[DFT-LDA] nickel, thin film exposing the (111) face, t ≈ 14 Å, outermost Ni atoms replaced with Fe (remark: doubtful): density of states within about 0.2 eV of the Fermi energy = 1.502 states/eV per atom, spin polarization near the Fermi level = -58.77 %, max. atomic spin moment ms = 2.092 Bohr magnetons